DFT results

Q: What does r2SCAN give for a vacancy of S next to interstitial H in 2H-WS2 (space group P63/mmc)?
A: The (+/0) charge transition level above the VBM is 0.12 eV and the (0/-) charge transition level above the VBM is 0.73 eV.

Task: estimate the r²SCAN+rVV10 with HSE06 band edges result for v_Se in MoSeS (space group No. 164).
Answer: (0/-) charge transition level above the VBM 0.78 eV and (0/-) charge transition level below the CBM 0.52 eV

Task: estimate the r²SCAN+rVV10 result for a (01-12)-oriented MnPSe3 surface (space group No. 148) (P termination above 2 Se).
Answer: local magnetic moment of the topmost Mn atoms 3.70 μB

Q: What does HSE06 give for the (010) surface of HfTiO4 (space group Cmmm) (ending in O over HfTiO2, from the bulk band edges)?
A: The VBM depth below vacuum is 8.24 eV.

Task: estimate the r2SCAN result for a (100)-oriented ZnCaSrAsP surface (space group No. 36) (ZnCaSrAsP termination above ZnCaSrAsP).
Answer: displacement of surface calcium atoms away from the middle of the slab -0.23 angstrom, displacement of surface arsenic atoms away from the middle of the slab 0.17 angstrom, displacement of surface strontium atoms away from the middle of the slab -0.06 angstrom, displacement of surface zinc atoms away from the middle of the slab -0.08 angstrom and displacement of surface phosphorus atoms away from the middle of the slab -0.10 angstrom

Q: What does r2SCAN give for neutral v_Au in Au8Sr3Ge3 (space group No. 58) (4g (0.19, 0.5, 0), gold-rich growth)?
A: The defect formation energy is 0.65 eV.

Q: What does r²SCAN+rVV10 give for CuTeSeCl (space group P21/c)?
A: The exfoliation energy (E_exf) is 21.6 meV/Å², the E_exf is 104 meV atom⁻¹ and the monolayer IP is 5.40 eV.

Q: What does r2SCAN give for CoAsS (space group Pmn21)?
A: The energy above the hull (EAH) is 0.0 meV atom⁻¹, the crystal binding energy relative to isolated atoms is 4.00 eV per atom and the density ρ is 6.25 g cm⁻³.
Experiment gives CoAsS (cobaltite, Pca21) a density of 6.33 g/cm³ (natural mineral).

Task: estimate the r2SCAN result for a (110)-oriented Rh5VMg2B2 surface (space group No. 127) (half a layer of V termination above MgRh2).
Answer: displacement of surface vanadium atoms away from the middle of the slab -0.01 angstrom

Task: estimate the HSE06 result for F_Te in ordered Hg0.5Cd0.5Te (space group No. 115).
Answer: (+/0) charge transition level above the VBM 0.72 eV and (+/0) charge transition level below the CBM 0.00 eV

Q: What does HSE06 give for a (-111)-oriented fibrous red P surface (12 P termination above P, from the bulk band edges)?
A: The VBM depth below vacuum is 5.98 eV.

Q: What does r2SCAN give for S on Ge's site next to Sn on Ge's site in diamond-cubic Ge (space group Fd-3m)?
A: The E_bind for S_Ge^2+ + Sn_Ge^0 -> (S_Ge-Sn_Ge)^2+ (> 0 is attractive) is 0.31 eV and the E_bind for S_Ge^+ + Sn_Ge^0 -> (S_Ge-Sn_Ge)^+ (> 0 is attractive) is 0.27 eV.

Q: What does r²SCAN+rVV10 give for CuC2S2O6F6 (space group No. 2)?
A: The exfoliation energy (E_exf) is 10.7 meV/Å², the E_exf is 13 meV atom⁻¹, the monolayer IP is 6.93 eV and the single-layer electron affinity is 5.70 eV.

Task: estimate the r2SCAN result for a (11-20)-oriented LiNbO3-type SnMgO3 surface (O termination above 2 O).
Answer: displacement of surface oxygen atoms away from the middle of the slab -0.01 angstrom

Task: estimate the r²SCAN with HSE06 band edges result for Ni_Bi in Bi2O6S (space group No. 15) (remark: further charges may be stable).
Answer: emission linewidth at room temperature for electron capture by the 0 charge state 0.65 eV

Q: What does r²SCAN+rVV10 with HSE06 band edges give for Se on P's site in CuP10 (space group P-1) (site 2i at 0.25 0.91 0.55)?
A: The free-to-bound emission linewidth at room temperature (hole capture in charge state 0) is 0.35 eV.